Simulation summary

According to HISS, ZnNi2Au in #119 (at the lattice parameters of AuCu2Zn) has a theoretical electronic band gap of 0.0 eV. At the HSE level, IrAgCs2Cl6 in #164 shows a theoretical electronic band gap of 3.5 eV. In experiments on Mg0.5Zn0.5O (alloy), the band gap is 4.5 eV (film, metastable solid solution). At the r2SCAN+D3(BJ) level, ordered Mg0.5Zn0.5O in #187 (under 3 GPa pressure) shows a theoretical electronic band gap of 1.8 eV. According to HSE, MgBaSF2 in #99 has a theoretical electronic band gap of 4.5 eV.